Simulation summary

We ran r2SCAN+rVV10 on BaSiAs₂ (No. 15) and found that its distance to the next valence band is 0.00 eV.